Relaxed structures from a DFT study of these cases:
- a 2-atom Rh cluster on bare monoclinic ZrO2(-111)
- a single Rh adatom on bare monoclinic ZrO2(-111)
- a 3-atom Rh cluster on bare monoclinic ZrO2(-111)
- a 4-atom Rh cluster on bare monoclinic ZrO2(-111)
- a 5-atom Rh cluster on bare monoclinic ZrO2(-111)
- a 6-atom Rh cluster on bare monoclinic ZrO2(-111)

They can include metastable forms and reference structures, such as a clean host or a free molecule. Learned potentials proposed many of the starting structures, and made any amorphous part.

A slab (O72Rh3Zr36, net moment 3 μB), relaxed in rev-vdW-DF2 with the first 36 atoms held:
111
Lattice="11.9703 0 0 -4.9808 11.1149 0 0 0 27.3" pbc="T T F"
O 8.003 3.232 2
O 2.352 6.937 2
O -3.298 10.642 2
O 10.682 0.442 2.446
O 5.032 4.147 2.446
O -0.619 7.852 2.446
O 4.436 0.532 2.537
O -1.214 4.237 2.537
O 5.106 7.942 2.537
O 8.232 0.659 2.926
Zr 9.528 2.347 2.899
O 2.582 4.364 2.926
Zr 3.877 6.052 2.899
O -3.069 8.069 2.926
Zr -1.773 9.757 2.899
O 1.8 2.027 3.142
O 8.12 5.732 3.142
O 2.47 9.437 3.142
Zr 3.832 2.599 3.155
Zr -1.819 6.304 3.155
Zr 4.501 10.009 3.155
Zr 6.307 0.128 3.431
Zr 0.589 0.353 3.428
Zr 0.657 3.833 3.431
Zr 6.909 4.058 3.428
Zr 6.976 7.538 3.431
Zr 1.258 7.762 3.428
O 5.876 2.143 3.948
O 0.226 5.848 3.948
O 6.546 9.553 3.948
O -0.562 2.257 4.149
O 5.758 5.962 4.149
O 0.108 9.667 4.149
O 8.593 3.098 4.498
O 2.943 6.803 4.498
O -2.708 10.508 4.498
O 3.774 2.948 5.149
O 4.434 10.377 5.138
O -1.879 6.667 5.15
O 6.697 0.222 5.52
O 1.048 3.92 5.516
O 7.36 7.602 5.521
O 0.236 0.313 5.744
O 6.57 4.013 5.747
O 0.908 7.711 5.752
Zr 5.545 2.064 6.057
Zr -0.115 5.772 6.055
Zr 6.207 9.481 6.069
O 4.255 0.473 6.232
O -1.408 4.175 6.188
O 4.92 7.87 6.233
Zr -0.277 2.294 6.306
Zr 6.045 5.997 6.307
Zr 0.4 9.711 6.32
Zr 8.616 3.614 6.529
Zr 2.954 7.31 6.524
Zr -2.694 10.996 6.521
O 4.071 5.425 6.585
O -1.547 9.125 6.626
O 9.749 1.732 6.652
Zr 8.456 0.117 6.782
Zr 2.804 3.837 6.763
Zr -2.853 7.543 6.784
O 1.788 1.883 7.085
O 8.094 5.605 7.129
O 2.436 9.305 7.096
O 7.298 1.988 7.328
O 1.629 5.671 7.324
O -3.99 9.389 7.253
O 4.595 2.971 7.69
O -1.081 6.614 7.705
O 5.167 10.312 7.658
O -0.202 2.907 8.332
O 5.996 6.364 8.37
O 0.401 10.193 8.368
O 8.926 3.653 8.683
O 3.228 7.322 8.66
O -2.344 11.066 8.698
O 8.105 0.051 8.919
O 2.479 3.751 8.88
O -3.166 7.482 8.902
O 0.109 0.224 9.274
Zr 1.511 1.827 9.338
Zr 7.696 2.087 9.409
Zr 7.752 5.582 9.434
Zr 2.011 5.749 9.405
Zr 2.064 9.248 9.425
Zr -3.584 9.507 9.436
O 6.349 8.887 9.603
Zr 4.542 3.322 9.675
Zr -1.128 6.958 9.697
O 0.892 7.545 9.711
Zr 5.12 10.695 9.698
O 6.584 3.907 9.819
O 5.776 1.554 9.895
Zr -1.199 3.514 9.933
Zr 5.02 7.201 9.928
O 0.134 5.181 10.019
Zr -0.517 11.002 9.997
O 9.544 1.691 10.322
O 3.884 5.377 10.339
O -1.571 8.982 10.336
O 3.353 1.818 10.392
O -2.345 5.426 10.411
O 3.958 9.086 10.413
O 0.301 2.467 10.889
O 6.691 6.552 10.888
O 1.037 10.104 10.876
Rh 0.332 0.33 11.433
Rh 6.965 8.922 11.545
Rh -2.664 9.855 11.944

A slab (O72Rh3Zr36, net moment 1 μB), relaxed in PBEsol with the first 36 atoms held:
111
Lattice="11.9703 0 0 -4.9808 11.1149 0 0 0 27.3" pbc="T T F"
O 8.003 3.232 2
O 2.352 6.937 2
O -3.298 10.642 2
O 10.682 0.442 2.446
O 5.032 4.147 2.446
O -0.619 7.852 2.446
O 4.436 0.532 2.537
O -1.214 4.237 2.537
O 5.106 7.942 2.537
O 8.232 0.659 2.926
Zr 9.528 2.347 2.899
O 2.582 4.364 2.926
Zr 3.877 6.052 2.899
O -3.069 8.069 2.926
Zr -1.773 9.757 2.899
O 1.8 2.027 3.142
O 8.12 5.732 3.142
O 2.47 9.437 3.142
Zr 3.832 2.599 3.155
Zr -1.819 6.304 3.155
Zr 4.501 10.009 3.155
Zr 6.307 0.128 3.431
Zr 0.589 0.353 3.428
Zr 0.657 3.833 3.431
Zr 6.909 4.058 3.428
Zr 6.976 7.538 3.431
Zr 1.258 7.762 3.428
O 5.876 2.143 3.948
O 0.226 5.848 3.948
O 6.546 9.553 3.948
O -0.562 2.257 4.149
O 5.758 5.962 4.149
O 0.108 9.667 4.149
O 8.593 3.098 4.498
O 2.943 6.803 4.498
O -2.708 10.508 4.498
O 3.767 2.959 5.121
O -1.872 6.656 5.135
O 4.443 10.366 5.135
O 6.686 0.193 5.511
O 1.04 3.926 5.502
O 7.362 7.624 5.501
O 0.241 0.297 5.73
O 6.559 4.018 5.722
O 0.925 7.723 5.725
Zr -0.11 5.765 6.035
Zr 6.202 9.472 6.036
Zr 5.537 2.069 6.053
O 4.254 0.456 6.226
O -1.398 4.181 6.195
O 4.912 7.881 6.165
Zr -0.268 2.299 6.276
Zr 6.042 6 6.281
Zr 0.391 9.703 6.291
Zr 8.606 3.594 6.499
Zr 2.966 7.32 6.498
Zr -2.696 11.011 6.502
O 9.761 1.724 6.599
O 4.097 5.448 6.626
O -1.58 9.13 6.56
Zr -2.846 7.548 6.74
Zr 8.456 0.149 6.752
Zr 2.806 3.834 6.752
O 8.107 5.596 7.045
O 1.768 1.89 7.056
O 2.443 9.31 7.103
O 7.328 1.982 7.228
O 1.654 5.705 7.283
O -4.017 9.369 7.291
O 4.486 2.92 7.6
O -1.06 6.679 7.656
O 5.236 10.335 7.662
O -0.233 2.837 8.288
O 6.128 6.634 8.284
O 0.347 10.046 8.343
O 8.954 3.675 8.647
O 3.266 7.38 8.645
O -2.437 11.022 8.623
O 8.121 0.059 8.842
O 2.45 3.769 8.863
O -3.168 7.447 8.851
O 6.436 3.924 9.137
Zr 1.41 1.829 9.336
Zr 7.841 5.515 9.27
Zr 2.135 9.268 9.336
Zr 7.739 2.096 9.389
Zr 2.038 5.802 9.354
Zr -3.65 9.446 9.364
O 5.683 1.46 9.475
O 0.214 0.135 9.623
Zr 4.459 3.288 9.632
Zr -1.108 7.012 9.631
Zr 5.179 10.71 9.637
O 0.933 7.634 9.782
Zr -1.167 3.554 9.894
O 0.129 5.271 9.857
Zr 5.123 7.21 9.869
Zr -0.643 10.926 9.863
O 6.462 8.878 9.998
O 9.69 1.63 10.147
O 3.872 5.422 10.232
O 3.28 1.688 10.295
O -2.293 5.486 10.326
O -1.76 9.089 10.274
O 3.983 9.151 10.326
O 0.357 2.662 10.779
O 6.564 6.034 10.8
O 1.104 10.363 10.834
Rh 6.582 3.877 11.193
Rh 6.229 1.259 11.419
Rh 6.755 2.613 13.246

A slab (O72Rh3Zr36, net moment 3 μB), relaxed in rev-vdW-DF2 with the first 36 atoms held:
111
Lattice="11.9703 0 0 -4.9808 11.1149 0 0 0 27.3" pbc="T T F"
O 8.003 3.232 2
O 2.352 6.937 2
O -3.298 10.642 2
O 10.682 0.442 2.446
O 5.032 4.147 2.446
O -0.619 7.852 2.446
O 4.436 0.532 2.537
O -1.214 4.237 2.537
O 5.106 7.942 2.537
O 8.232 0.659 2.926
Zr 9.528 2.347 2.899
O 2.582 4.364 2.926
Zr 3.877 6.052 2.899
O -3.069 8.069 2.926
Zr -1.773 9.757 2.899
O 1.8 2.027 3.142
O 8.12 5.732 3.142
O 2.47 9.437 3.142
Zr 3.832 2.599 3.155
Zr -1.819 6.304 3.155
Zr 4.501 10.009 3.155
Zr 6.307 0.128 3.431
Zr 0.589 0.353 3.428
Zr 0.657 3.833 3.431
Zr 6.909 4.058 3.428
Zr 6.976 7.538 3.431
Zr 1.258 7.762 3.428
O 5.876 2.143 3.948
O 0.226 5.848 3.948
O 6.546 9.553 3.948
O -0.562 2.257 4.149
O 5.758 5.962 4.149
O 0.108 9.667 4.149
O 8.593 3.098 4.498
O 2.943 6.803 4.498
O -2.708 10.508 4.498
O 3.763 2.961 5.137
O 4.442 10.371 5.149
O -1.877 6.655 5.151
O 6.691 0.196 5.525
O 1.045 3.927 5.517
O 7.369 7.624 5.517
O 6.557 4.016 5.744
O 0.918 7.718 5.746
O 0.238 0.296 5.753
Zr 5.537 2.073 6.075
Zr -0.108 5.769 6.058
Zr 6.206 9.476 6.059
O -1.4 4.179 6.222
O 4.911 7.882 6.187
O 4.255 0.458 6.253
Zr -0.268 2.299 6.304
Zr 6.042 6.001 6.305
Zr 0.394 9.701 6.316
Zr 8.607 3.587 6.522
Zr 2.963 7.317 6.523
Zr -2.695 11.006 6.526
O 9.759 1.717 6.626
O 4.094 5.445 6.643
O -1.581 9.125 6.579
Zr 8.451 0.134 6.78
Zr 2.805 3.828 6.779
Zr -2.846 7.538 6.77
O 1.772 1.887 7.086
O 8.104 5.589 7.084
O 2.444 9.307 7.123
O 7.32 1.979 7.269
O 1.646 5.696 7.324
O -4.021 9.366 7.331
O 4.501 2.932 7.644
O -1.057 6.67 7.701
O 5.238 10.32 7.706
O -0.242 2.817 8.338
O 6.109 6.606 8.334
O 0.34 10.023 8.386
O 8.948 3.669 8.696
O 3.265 7.371 8.684
O -2.421 11.021 8.665
O 8.116 0.047 8.888
O 2.451 3.755 8.91
O -3.172 7.441 8.895
O 6.443 3.903 9.268
Zr 7.833 5.518 9.331
Zr 1.411 1.824 9.397
Zr 7.734 2.074 9.44
Zr 2.033 5.791 9.409
Zr 2.115 9.266 9.414
Zr -3.647 9.443 9.418
O 5.666 1.447 9.51
O 0.215 0.131 9.681
Zr 4.45 3.277 9.693
Zr -1.114 7.005 9.693
Zr 5.178 10.698 9.695
O 0.119 5.248 9.901
Zr 5.111 7.214 9.933
O 0.928 7.61 9.85
Zr -0.631 10.918 9.932
Zr -1.176 3.543 9.959
O 6.46 8.872 10.047
O 9.681 1.615 10.226
O 3.868 5.408 10.308
O -1.77 9.076 10.35
O 3.276 1.685 10.391
O -2.309 5.482 10.411
O 3.976 9.14 10.409
O 0.36 2.656 10.853
O 6.575 6.076 10.878
O 1.088 10.304 10.901
Rh 6.613 3.915 11.363
Rh 6.255 1.333 11.495
Rh 6.847 2.686 13.426

A slab (O72Rh4Zr36, net moment 2 μB), relaxed in r2SCAN+rVV10 with the first 36 atoms held:
112
Lattice="11.9703 0 0 -4.9808 11.1149 0 0 0 27.3" pbc="T T F"
O 8.003 3.232 2
O 2.352 6.937 2
O -3.298 10.642 2
O 10.682 0.442 2.446
O 5.032 4.147 2.446
O -0.619 7.852 2.446
O 4.436 0.532 2.537
O -1.214 4.237 2.537
O 5.106 7.942 2.537
O 8.232 0.659 2.926
Zr 9.528 2.347 2.899
O 2.582 4.364 2.926
Zr 3.877 6.052 2.899
O -3.069 8.069 2.926
Zr -1.773 9.757 2.899
O 1.8 2.027 3.142
O 8.12 5.732 3.142
O 2.47 9.437 3.142
Zr 3.832 2.599 3.155
Zr -1.819 6.304 3.155
Zr 4.501 10.009 3.155
Zr 6.307 0.128 3.431
Zr 0.589 0.353 3.428
Zr 0.657 3.833 3.431
Zr 6.909 4.058 3.428
Zr 6.976 7.538 3.431
Zr 1.258 7.762 3.428
O 5.876 2.143 3.948
O 0.226 5.848 3.948
O 6.546 9.553 3.948
O -0.562 2.257 4.149
O 5.758 5.962 4.149
O 0.108 9.667 4.149
O 8.593 3.098 4.498
O 2.943 6.803 4.498
O -2.708 10.508 4.498
O 3.752 2.963 5.107
O -1.877 6.652 5.148
O 4.455 10.367 5.143
O 6.689 0.172 5.511
O 1.028 3.93 5.503
O 7.37 7.624 5.52
O 0.248 0.298 5.74
O 6.561 4.028 5.725
O 0.926 7.721 5.734
Zr -0.116 5.775 6.049
Zr 5.538 2.073 6.063
Zr 6.218 9.483 6.056
O 4.262 0.454 6.245
O -1.389 4.181 6.247
O 4.925 7.887 6.186
Zr -0.266 2.293 6.293
Zr 6.044 5.993 6.298
Zr 0.392 9.696 6.298
Zr 8.612 3.584 6.517
Zr 2.98 7.321 6.496
Zr -2.683 11.02 6.515
O 9.774 1.714 6.594
O 4.092 5.466 6.632
O -1.584 9.134 6.568
Zr 2.791 3.839 6.734
Zr 8.462 0.149 6.751
Zr -2.848 7.546 6.767
O 1.77 1.899 7.073
O 8.112 5.587 7.089
O 2.468 9.307 7.104
O 7.346 1.974 7.178
O 1.646 5.708 7.306
O -4 9.393 7.326
O 4.46 2.976 7.535
O -1.057 6.694 7.681
O 5.255 10.339 7.696
O -0.253 2.763 8.341
O 6.119 6.615 8.328
O 0.363 9.97 8.362
O 8.932 3.602 8.679
O 3.268 7.382 8.664
O -2.382 11.069 8.677
O 8.135 0.075 8.854
O 2.464 3.761 8.882
O -3.185 7.439 8.879
O 6.449 3.912 9.105
O 5.577 1.457 9.204
Zr 7.803 5.464 9.303
Zr 2.15 9.227 9.317
Zr 1.424 1.854 9.404
Zr 7.564 2.055 9.408
Zr 2.025 5.793 9.377
Zr -3.607 9.459 9.404
Zr 4.51 3.359 9.577
O 0.24 0.148 9.678
Zr -1.126 7.021 9.663
Zr 5.205 10.715 9.677
O 0.943 7.605 9.815
Zr -1.198 3.548 9.924
O 0.108 5.25 9.853
Zr 5.131 7.245 9.904
Zr -0.546 11.023 9.851
O 6.476 8.899 10.018
O 3.897 5.434 10.258
O -1.74 9.068 10.288
O 9.656 1.619 10.361
O -2.328 5.465 10.357
O 3.996 9.158 10.358
O 3.316 1.729 10.474
O 0.363 2.688 10.83
O 6.595 6.106 10.88
O 1.14 10.29 10.857
Rh 6.666 0.897 11.799
Rh 8.273 2.686 11.873
Rh 4.942 2.53 12.034
Rh 6.526 4.275 12.023

A slab (O72Rh4Zr36, net moment 6 μB), relaxed in r2SCAN+rVV10 with the first 36 atoms held:
112
Lattice="11.9703 0 0 -4.9808 11.1149 0 0 0 27.3" pbc="T T F"
O 8.003 3.232 2
O 2.352 6.937 2
O -3.298 10.642 2
O 10.682 0.442 2.446
O 5.032 4.147 2.446
O -0.619 7.852 2.446
O 4.436 0.532 2.537
O -1.214 4.237 2.537
O 5.106 7.942 2.537
O 8.232 0.659 2.926
Zr 9.528 2.347 2.899
O 2.582 4.364 2.926
Zr 3.877 6.052 2.899
O -3.069 8.069 2.926
Zr -1.773 9.757 2.899
O 1.8 2.027 3.142
O 8.12 5.732 3.142
O 2.47 9.437 3.142
Zr 3.832 2.599 3.155
Zr -1.819 6.304 3.155
Zr 4.501 10.009 3.155
Zr 6.307 0.128 3.431
Zr 0.589 0.353 3.428
Zr 0.657 3.833 3.431
Zr 6.909 4.058 3.428
Zr 6.976 7.538 3.431
Zr 1.258 7.762 3.428
O 5.876 2.143 3.948
O 0.226 5.848 3.948
O 6.546 9.553 3.948
O -0.562 2.257 4.149
O 5.758 5.962 4.149
O 0.108 9.667 4.149
O 8.593 3.098 4.498
O 2.943 6.803 4.498
O -2.708 10.508 4.498
O 3.776 2.953 5.139
O -1.898 6.642 5.126
O 4.441 10.343 5.144
O 6.699 0.205 5.515
O 1.036 3.89 5.519
O 7.35 7.63 5.503
O 0.253 0.305 5.735
O 6.564 4.004 5.735
O 0.915 7.722 5.73
Zr 5.546 2.068 6.043
Zr 6.21 9.475 6.048
Zr -0.11 5.778 6.075
O 4.26 0.473 6.203
Zr -0.278 2.28 6.306
O -1.381 4.165 6.285
Zr 6.048 5.997 6.287
O 4.928 7.884 6.263
Zr 0.391 9.694 6.288
O 9.714 1.719 6.546
Zr 8.616 3.605 6.513
Zr 2.961 7.282 6.528
Zr -2.674 11.017 6.498
O 4.107 5.419 6.588
O -1.573 9.164 6.577
Zr -2.852 7.542 6.746
Zr 8.456 0.127 6.754
Zr 2.801 3.849 6.761
O 1.796 1.892 7.096
O 8.084 5.599 7.074
O 2.461 9.279 7.094
O 1.678 5.687 7.236
O 7.299 1.978 7.306
O -4.004 9.392 7.304
O -1.119 6.76 7.582
O 4.576 2.929 7.664
O 5.272 10.409 7.67
O 6.038 6.456 8.33
O 0.43 10.205 8.319
O -0.316 2.505 8.375
O 8.91 3.639 8.654
O 3.213 7.303 8.729
O -2.408 11.054 8.653
O 8.12 0.035 8.857
O 2.463 3.73 8.864
O -3.205 7.439 8.88
O -0.085 5.143 9.235
Zr 1.478 1.788 9.329
Zr 2.148 9.225 9.346
Zr 7.703 2.046 9.385
Zr 7.668 5.54 9.378
Zr -3.621 9.48 9.38
Zr 1.932 5.714 9.466
Zr 4.541 3.214 9.643
Zr -1.206 6.994 9.634
O 0.798 7.58 9.553
O 6.564 3.82 9.706
Zr 5.207 10.736 9.652
O 6.416 8.942 9.803
O 0.28 0.162 9.861
O 5.795 1.464 9.91
Zr -1.218 3.57 9.872
Zr 5.103 7.293 9.917
Zr -0.503 10.897 9.928
O 4.124 5.236 10.2
O 9.559 1.653 10.294
O -1.758 9.082 10.264
O 3.324 1.69 10.372
O 9.532 5.39 10.449
O 4.002 9.208 10.352
O 6.641 6.403 10.825
O 1.001 9.937 10.833
O 0.473 2.849 10.855
Rh 1.02 7.121 11.721
Rh 1.163 4.503 11.898
Rh -1.083 5.627 12.026
Rh 3.24 5.81 11.952

A slab (O72Rh4Zr36, net moment 4 μB), relaxed in r2SCAN+rVV10 with the first 36 atoms held:
112
Lattice="11.9703 0 0 -4.9808 11.1149 0 0 0 27.3" pbc="T T F"
O 8.003 3.232 2
O 2.352 6.937 2
O -3.298 10.642 2
O 10.682 0.442 2.446
O 5.032 4.147 2.446
O -0.619 7.852 2.446
O 4.436 0.532 2.537
O -1.214 4.237 2.537
O 5.106 7.942 2.537
O 8.232 0.659 2.926
Zr 9.528 2.347 2.899
O 2.582 4.364 2.926
Zr 3.877 6.052 2.899
O -3.069 8.069 2.926
Zr -1.773 9.757 2.899
O 1.8 2.027 3.142
O 8.12 5.732 3.142
O 2.47 9.437 3.142
Zr 3.832 2.599 3.155
Zr -1.819 6.304 3.155
Zr 4.501 10.009 3.155
Zr 6.307 0.128 3.431
Zr 0.589 0.353 3.428
Zr 0.657 3.833 3.431
Zr 6.909 4.058 3.428
Zr 6.976 7.538 3.431
Zr 1.258 7.762 3.428
O 5.876 2.143 3.948
O 0.226 5.848 3.948
O 6.546 9.553 3.948
O -0.562 2.257 4.149
O 5.758 5.962 4.149
O 0.108 9.667 4.149
O 8.593 3.098 4.498
O 2.943 6.803 4.498
O -2.708 10.508 4.498
O 3.769 2.986 5.12
O -1.871 6.666 5.143
O 4.453 10.378 5.14
O 6.691 0.185 5.51
O 1.048 3.929 5.512
O 7.368 7.629 5.513
O 0.246 0.305 5.741
O 6.56 4.031 5.726
O 0.924 7.721 5.737
Zr -0.104 5.772 6.05
Zr 5.535 2.077 6.064
Zr 6.213 9.483 6.052
O 4.252 0.456 6.192
O -1.393 4.186 6.196
O 4.916 7.887 6.172
Zr -0.268 2.304 6.297
Zr 6.043 5.999 6.302
Zr 0.391 9.704 6.289
Zr 8.612 3.608 6.502
Zr 2.974 7.324 6.506
Zr -2.684 11.026 6.509
O 9.768 1.725 6.618
O -1.574 9.135 6.592
Zr 8.456 0.15 6.748
O 4.105 5.448 6.668
Zr 2.815 3.82 6.766
Zr -2.848 7.547 6.756
O 1.77 1.901 7.083
O 8.106 5.607 7.077
O 2.454 9.315 7.102
O 7.332 1.985 7.196
O 1.653 5.705 7.312
O -4.008 9.388 7.311
O 4.461 2.858 7.611
O -1.069 6.666 7.681
O 5.244 10.332 7.689
O -0.232 2.837 8.324
O 6.128 6.661 8.317
O 0.383 10.117 8.336
O 8.976 3.669 8.638
O -2.397 11.052 8.646
O 3.27 7.401 8.662
O 8.147 0.101 8.857
O 2.494 3.788 8.914
O -3.178 7.458 8.876
O 6.459 3.954 9.078
Zr 7.799 5.498 9.308
Zr 2.124 9.279 9.345
Zr 1.439 1.868 9.39
Zr 7.685 2.124 9.369
Zr 2.036 5.811 9.379
Zr -3.628 9.471 9.381
O 0.231 0.176 9.637
O 5.709 1.499 9.562
Zr 4.54 3.388 9.67
Zr -1.125 7.029 9.656
O 0.92 7.636 9.734
Zr 5.199 10.742 9.663
Zr -1.179 3.578 9.93
O 0.125 5.285 9.901
Zr 5.115 7.294 9.882
Zr -0.603 10.976 9.871
O 6.463 8.942 10.017
O 9.659 1.667 10.315
O 3.906 5.486 10.284
O -1.745 9.101 10.284
O 3.297 1.69 10.412
O -2.323 5.487 10.369
O 3.983 9.19 10.355
O 0.37 2.695 10.823
O 6.606 6.198 10.87
O 1.061 10.227 10.864
Rh 6.547 1.047 11.617
Rh 8.183 2.917 11.839
Rh 6.411 4.447 12.031
Rh 4.864 2.699 12.174

A slab (O72Rh4Zr36, net moment 2 μB), relaxed in r2SCAN+rVV10 with the first 36 atoms held:
112
Lattice="11.9703 0 0 -4.9808 11.1149 0 0 0 27.3" pbc="T T F"
O 8.003 3.232 2
O 2.352 6.937 2
O -3.298 10.642 2
O 10.682 0.442 2.446
O 5.032 4.147 2.446
O -0.619 7.852 2.446
O 4.436 0.532 2.537
O -1.214 4.237 2.537
O 5.106 7.942 2.537
O 8.232 0.659 2.926
Zr 9.528 2.347 2.899
O 2.582 4.364 2.926
Zr 3.877 6.052 2.899
O -3.069 8.069 2.926
Zr -1.773 9.757 2.899
O 1.8 2.027 3.142
O 8.12 5.732 3.142
O 2.47 9.437 3.142
Zr 3.832 2.599 3.155
Zr -1.819 6.304 3.155
Zr 4.501 10.009 3.155
Zr 6.307 0.128 3.431
Zr 0.589 0.353 3.428
Zr 0.657 3.833 3.431
Zr 6.909 4.058 3.428
Zr 6.976 7.538 3.431
Zr 1.258 7.762 3.428
O 5.876 2.143 3.948
O 0.226 5.848 3.948
O 6.546 9.553 3.948
O -0.562 2.257 4.149
O 5.758 5.962 4.149
O 0.108 9.667 4.149
O 8.593 3.098 4.498
O 2.943 6.803 4.498
O -2.708 10.508 4.498
O 3.784 2.957 5.142
O -1.898 6.669 5.107
O 4.442 10.357 5.148
O 6.701 0.214 5.521
O 1.038 3.877 5.511
O 7.348 7.636 5.504
O 0.257 0.313 5.733
O 6.568 4.003 5.74
O 0.911 7.734 5.725
Zr 6.205 9.481 6.05
Zr 5.548 2.073 6.057
Zr -0.111 5.777 6.064
O 4.256 0.477 6.184
O -1.389 4.16 6.246
O 4.931 7.887 6.245
Zr -0.277 2.285 6.298
Zr 6.054 5.998 6.294
Zr 0.394 9.698 6.298
Zr 8.618 3.61 6.515
Zr 2.962 7.29 6.517
Zr -2.67 11.027 6.496
O 9.717 1.724 6.568
O 4.125 5.419 6.595
O -1.558 9.171 6.632
Zr -2.86 7.546 6.731
Zr 8.453 0.136 6.766
Zr 2.812 3.855 6.75
O 1.799 1.897 7.105
O 8.092 5.602 7.072
O 2.461 9.291 7.09
O 1.696 5.68 7.177
O 7.303 1.983 7.326
O -4.003 9.415 7.305
O -1.189 6.685 7.534
O 4.586 2.929 7.695
O 5.265 10.4 7.681
O 6.07 6.471 8.339
O 0.47 10.321 8.329
O -0.306 2.557 8.363
O 8.922 3.658 8.678
O 3.281 7.307 8.679
O -2.38 11.088 8.666
O 8.117 0.028 8.879
O 2.486 3.781 8.853
O -3.188 7.468 8.879
O 0.798 7.617 9.109
O -0.074 5.16 9.197
Zr 1.482 1.819 9.318
Zr 2.156 9.167 9.303
Zr 7.696 2.046 9.405
Zr 7.745 5.56 9.403
Zr 1.91 5.76 9.41
Zr -3.624 9.498 9.376
Zr -1.145 7.066 9.572
Zr 4.538 3.308 9.677
O 6.562 3.854 9.673
Zr 5.196 10.728 9.663
O 0.276 0.197 9.815
Zr -1.213 3.615 9.848
Zr 5.123 7.255 9.922
O 6.431 8.957 9.854
Zr -0.517 10.952 9.903
O 5.809 1.489 10.02
O 9.562 1.655 10.288
O -1.752 9.137 10.257
O 3.329 1.75 10.358
O 4.016 5.322 10.359
O 3.996 9.169 10.357
O -2.328 5.442 10.467
O 6.685 6.394 10.828
O 0.474 2.887 10.856
O 0.95 9.811 10.883
Rh 1.036 4.609 11.791
Rh 2.647 6.393 11.869
Rh -0.68 6.245 12.038
Rh 0.902 7.986 12.024

A slab (O72Rh4Zr36, net moment 2 μB), relaxed in r2SCAN+rVV10 with the first 36 atoms held:
112
Lattice="11.9703 0 0 -4.9808 11.1149 0 0 0 27.3" pbc="T T F"
O 8.003 3.232 2
O 2.352 6.937 2
O -3.298 10.642 2
O 10.682 0.442 2.446
O 5.032 4.147 2.446
O -0.619 7.852 2.446
O 4.436 0.532 2.537
O -1.214 4.237 2.537
O 5.106 7.942 2.537
O 8.232 0.659 2.926
Zr 9.528 2.347 2.899
O 2.582 4.364 2.926
Zr 3.877 6.052 2.899
O -3.069 8.069 2.926
Zr -1.773 9.757 2.899
O 1.8 2.027 3.142
O 8.12 5.732 3.142
O 2.47 9.437 3.142
Zr 3.832 2.599 3.155
Zr -1.819 6.304 3.155
Zr 4.501 10.009 3.155
Zr 6.307 0.128 3.431
Zr 0.589 0.353 3.428
Zr 0.657 3.833 3.431
Zr 6.909 4.058 3.428
Zr 6.976 7.538 3.431
Zr 1.258 7.762 3.428
O 5.876 2.143 3.948
O 0.226 5.848 3.948
O 6.546 9.553 3.948
O -0.562 2.257 4.149
O 5.758 5.962 4.149
O 0.108 9.667 4.149
O 8.593 3.098 4.498
O 2.943 6.803 4.498
O -2.708 10.508 4.498
O 3.767 2.967 5.126
O -1.87 6.656 5.139
O 4.445 10.375 5.143
O 6.69 0.189 5.514
O 1.043 3.926 5.511
O 7.367 7.625 5.508
O 0.241 0.302 5.742
O 6.559 4.021 5.732
O 0.926 7.722 5.736
Zr -0.102 5.771 6.049
Zr 6.209 9.479 6.048
Zr 5.541 2.073 6.06
O 4.259 0.462 6.23
O -1.392 4.181 6.22
O 4.916 7.884 6.17
Zr -0.272 2.298 6.304
Zr 6.041 5.998 6.292
Zr 0.396 9.698 6.296
Zr 8.613 3.59 6.507
Zr 2.974 7.327 6.516
Zr -2.689 11.023 6.51
O 9.756 1.718 6.612
O 4.1 5.444 6.639
O -1.577 9.135 6.57
Zr -2.843 7.551 6.74
Zr 8.449 0.139 6.767
Zr 2.804 3.829 6.755
O 1.772 1.897 7.073
O 8.116 5.592 7.061
O 2.453 9.313 7.115
O 7.318 1.982 7.228
O 1.654 5.7 7.304
O -4.014 9.382 7.303
O 4.494 2.921 7.622
O -1.053 6.686 7.666
O 5.239 10.326 7.685
O -0.254 2.788 8.335
O 6.133 6.634 8.3
O 0.357 10.054 8.347
O -2.421 11.033 8.64
O 8.944 3.654 8.669
O 3.281 7.358 8.665
O 8.133 0.082 8.884
O 2.458 3.759 8.885
O -3.164 7.46 8.852
O 6.431 3.955 9.222
Zr 7.85 5.536 9.288
Zr 1.399 1.844 9.393
Zr 7.69 2.101 9.415
Zr 2.048 5.792 9.379
Zr 2.11 9.291 9.412
Zr -3.632 9.455 9.38
O 5.677 1.474 9.547
Zr 4.456 3.29 9.646
Zr -1.096 7.031 9.645
O 0.231 0.136 9.682
Zr 5.201 10.677 9.663
O 0.945 7.613 9.794
Zr -1.19 3.585 9.95
O 0.128 5.263 9.853
Zr 5.13 7.219 9.892
Zr -0.617 10.928 9.877
O 6.463 8.886 9.99
O 9.755 1.599 10.254
O 3.903 5.392 10.271
O -2.291 5.517 10.343
O -1.755 9.085 10.293
O 3.295 1.693 10.371
O 3.987 9.14 10.369
O 0.365 2.699 10.832
O 6.616 6.126 10.835
O 1.046 10.278 10.853
Rh 6.63 3.989 11.352
Rh 6.189 1.478 11.628
Rh 8.568 2.353 11.898
Rh 6.804 2.846 13.511
